With r2SCAN molecular dynamics, we obtain for the recoil ejection of F from the surface of initially bare α-Al2O3(0001), then modified (added HF: 0.7 per nm²) (kick along the outward normal to the F atom, which has 1 F-Al bond to the surface and is outermost, 1.37 nm² cell at 0 K, one trajectory after a recoil of 8.389 eV) (remark: the fragment may still share charge with the slab where its flight was stopped) a height of the F atom above its initial position at 6.05 fs of 0.54 Å, a height of the F atom above its initial position at 13.03 fs of 1.07 Å, a height of the F atom above its initial position at 19.8 fs of 1.51 Å, a height of the F atom above its initial position at 28.77 fs of 2.02 Å and a height of the F atom above its initial position at 39.27 fs of 2.54 Å.

With r2SCAN molecular dynamics, we obtain for the recoil ejection of F from the surface of fluorinated monoclinic HfO2(001) (7.6 bridging F per nm²) after a further 5.7 replacements per nm² of O by 2 F (16.62 eV F recoil perpendicular to and away from the surface, site 2.37 Å below the outermost atom, 3 F–Hf surface bonds, cell area 1.06 nm², 0 K, one run) a height of the F atom above its initial position at 44.93 fs of 3.56 Å, a height of the F atom above its initial position at 55.16 fs of 4.01 Å and a height of the F atom above its initial position at 67.64 fs of 4.52 Å.

Calculations on the recoil ejection of F from the surface of TiN(100) with each replaced N exchanged for 3 F, 1.4 per nm², starting from the bare surface (9.946 eV F recoil perpendicular to and away from the surface, site 2.01 Å below the outermost atom, 5 F–Ti surface bonds, cell area 0.71 nm², 0 K, one run) with r2SCAN molecular dynamics yield a height of the F atom above its initial position at 50.36 fs of 3.57 Å, a height of the F atom above its initial position at 60.09 fs of 4.01 Å and a height of the F atom above its initial position at 72.62 fs of 4.55 Å.